Compound  Space group  Case  Theory  Remark  Result
wurtzite AlN  -  H_{i}-Sc_{Al}, charge 0, spin 1/2, about Cs symmetry, nucleus: H with 2 Al at 2.01 Å, 1 Sc at 2.03 Å and 3 N at 2.09 to 2.15 Å, part of the defect and with the most spin  HSE  this charge is never the stable one  isotropic ¹H hyperfine coupling a 1089 MHz; axial ¹H hyperfine coupling b (A∥ = a + 2b) 2.36 MHz; net spin on the atom (in its Voronoi cell) 0.526 electrons; net s spin on the atom (in its PAW sphere) 0.285 electrons; net p spin on the atom (in its PAW sphere) 0.002 electrons
h-BN  P63/mmc  H_{i}-Mg_{B}, at the measured lattice, charge -1, spin 1/2, about Cs symmetry, nucleus: H with 1 N at 1.02 Å and 1 Mg at 2.07 Å, part of the defect, 4.12 Å from the atom with the most spin  DD-PBE0 on HSE06 geometries  this charge is never the stable one  isotropic ¹H hyperfine coupling a -2.04 MHz; axial ¹H hyperfine coupling b (A∥ = a + 2b) 2.25 MHz; net spin on the atom (in its Voronoi cell) 0.003 electrons
HfSiO4  I41/amd  H_{i}-Ti_{Hf}, charge 0, spin 1/2, about C1 symmetry, nucleus: H with 1 O at 0.98 Å, part of the defect, 2.42 Å from the atom with the most spin  PBEsol on HSE06 geometries  -  isotropic ¹H hyperfine coupling a 1.78 MHz; axial ¹H hyperfine coupling b (A∥ = a + 2b) 6.00 MHz; net spin on the atom (in its Voronoi cell) 0.011 electrons